DFT results

trigonal Cu6In3ScGa2O12 in P-31m | MACE-MPA-0 (machine-learned potential) | ΔE_f: -1.51 eV atom⁻¹